Simulation summary

Q: What does HSE give for Sr2P2O7(110) surface [C2/m, No. 12] (5.7 Å thick film)?
A: The E_vac − E_CBM is 1.2 eV.

Task: estimate the r²SCAN result for Sr2PtAl(11-20) surface [R3m, No. 160] (4.3 Å thick film).
Answer: work function 2.6 eV

Q: What does MACE-MPA-0 (machine-learned potential) give for Ga substituting for In in BaCu2In [R-3m] (1 in 8)?
A: The substitution energy is -0.2 eV.

Q: What does GGA-PBEsol give for Sr2AlGeAs [P21/m, No. 11]?
A: The softest optical mode frequency at q = 0 (negative if unstable) is 49.61 cm^-1.

Task: estimate the GGA-PBEsol result for a neutral Co-on-Sn antisite in CoPt9Sn2 [P4/mmm] (24-atom cell, from the pure elements) (remark: not the ground state).
Answer: E_form 1.8 eV

Q: What does vdW-DF-cx give for PtBi2(010) surface [Pnnm, No. 58] (10.2 Å thick film)?
A: The work function is 4.1 eV.

Q: What does r2SCAN+rVV10 give for ordered BeSn0.5Si0.5P2(100) surface [I-4, No. 82] (7.8 Å thick film)?
A: The calculated Eg is 0.0 eV.

Task: estimate the GGA-PBEsol result for a (110)-cut slab of Y4AgAl3 (roughly 10 Å in thickness, outermost Al sites occupied by Ga).
Answer: calculated Eg 0.0 eV